tetragonal Li2EuGeS4 (I-42m) / Boltzmann equation in r2SCAN / relative coherence contribution to the lattice thermal conductivity at 300 K (r2SCAN) 6.19 % / mean relative phonon linewidth at 300 K (r2SCAN) 2.2 %
YbH2 (Pnma) / Boltzmann equation in r2SCAN / relative coherence contribution to the lattice thermal conductivity at 300 K (r2SCAN) 1.14 % / lattice thermal conductivity anisotropy ratio κ_max/κ_min at 300 K (BTE, r2SCAN) 1.17 / lowest principal lattice thermal conductivity at 300 K from the phonon Boltzmann equation with r2SCAN force constants 8.87 W/(m K) / mean relative phonon linewidth at 300 K (r2SCAN) 3.4 % / κl,avg (300 K, phonon BTE, r2SCAN) 9.54 W/(m K)
kesterite-type Ag2ZnGeS4 / Boltzmann equation in r2SCAN / relative coherence contribution to the lattice thermal conductivity at 300 K (r2SCAN) 16.1 % / lattice thermal conductivity anisotropy ratio κ_max/κ_min at 300 K (BTE, r2SCAN) 1.22 / lowest principal lattice thermal conductivity at 300 K from the phonon Boltzmann equation with r2SCAN force constants 0.66 W/(m K) / mean relative phonon linewidth at 300 K (r2SCAN) 4.2 % / κl,avg (300 K, phonon BTE, r2SCAN) 0.76 W/(m K)
tetragonal CuIn2AsS2 (I-4m2) / Boltzmann equation in r2SCAN / relative coherence contribution to the lattice thermal conductivity at 300 K (r2SCAN) 1.47 % / mean relative phonon linewidth at 300 K (r2SCAN) 2.4 %
hexagonal KZnSb (P6_3/mmc) / Boltzmann equation in r2SCAN / relative coherence contribution to the lattice thermal conductivity at 300 K (r2SCAN) 1.91 % / lattice thermal conductivity anisotropy ratio κ_max/κ_min at 300 K (BTE, r2SCAN) 4.16 / lowest principal lattice thermal conductivity at 300 K from the phonon Boltzmann equation with r2SCAN force constants 0.93 W/(m K) / mean relative phonon linewidth at 300 K (r2SCAN) 2.4 % / κl,avg (300 K, phonon BTE, r2SCAN) 2.89 W/(m K)
trigonal LiMgAlH6 (P321) / Boltzmann equation in r2SCAN / relative coherence contribution to the lattice thermal conductivity at 300 K (r2SCAN) 3.38 % / lattice thermal conductivity anisotropy ratio κ_max/κ_min at 300 K (BTE, r2SCAN) 1.18 / lowest principal lattice thermal conductivity at 300 K from the phonon Boltzmann equation with r2SCAN force constants 10.07 W/(m K) / mean relative phonon linewidth at 300 K (r2SCAN) 1.4 % / κl,avg (300 K, phonon BTE, r2SCAN) 10.67 W/(m K)
orthorhombic LiScVO4 (Imma) / Boltzmann equation in r2SCAN / relative coherence contribution to the lattice thermal conductivity at 300 K (r2SCAN) 9.23 % / mean relative phonon linewidth at 300 K (r2SCAN) 3.4 %
Ag2InGaS4 (I-42m) / Boltzmann equation in r2SCAN / relative coherence contribution to the lattice thermal conductivity at 300 K (r2SCAN) 10.98 % / lattice thermal conductivity anisotropy ratio κ_max/κ_min at 300 K (BTE, r2SCAN) 1.77 / lowest principal lattice thermal conductivity at 300 K from the phonon Boltzmann equation with r2SCAN force constants 0.77 W/(m K) / mean relative phonon linewidth at 300 K (r2SCAN) 4.2 % / κl,avg (300 K, phonon BTE, r2SCAN) 1.17 W/(m K)
Pd6Ag3Te (P21/m) / Boltzmann equation in r2SCAN / relative coherence contribution to the lattice thermal conductivity at 300 K (r2SCAN) 34.81 % / mean relative phonon linewidth at 300 K (r2SCAN) 3.8 %
tetragonal ordered Sr0.75Ca0.25O (I4/mmm) / Boltzmann equation in r2SCAN / relative coherence contribution to the lattice thermal conductivity at 300 K (r2SCAN) 5.45 % / lattice thermal conductivity anisotropy ratio κ_max/κ_min at 300 K (BTE, r2SCAN) 1.06 / lowest principal lattice thermal conductivity at 300 K from the phonon Boltzmann equation with r2SCAN force constants 6.31 W/(m K) / mean relative phonon linewidth at 300 K (r2SCAN) 5.8 % / κl,avg (300 K, phonon BTE, r2SCAN) 6.56 W/(m K)
orthorhombic CuInSeS (I2_12_12_1) / Boltzmann equation in r2SCAN / relative coherence contribution to the lattice thermal conductivity at 300 K (r2SCAN) 1.69 % / lattice thermal conductivity anisotropy ratio κ_max/κ_min at 300 K (BTE, r2SCAN) 1.06 / lowest principal lattice thermal conductivity at 300 K from the phonon Boltzmann equation with r2SCAN force constants 6.12 W/(m K) / mean relative phonon linewidth at 300 K (r2SCAN) 2.9 % / κl,avg (300 K, phonon BTE, r2SCAN) 6.32 W/(m K)
wurtz-stannite Cu2MgSiS4 / Boltzmann equation in r2SCAN / relative coherence contribution to the lattice thermal conductivity at 300 K (r2SCAN) 3.72 % / lattice thermal conductivity anisotropy ratio κ_max/κ_min at 300 K (BTE, r2SCAN) 1.28 / lowest principal lattice thermal conductivity at 300 K from the phonon Boltzmann equation with r2SCAN force constants 4.15 W/(m K) / mean relative phonon linewidth at 300 K (r2SCAN) 2.7 % / κl,avg (300 K, phonon BTE, r2SCAN) 4.80 W/(m K)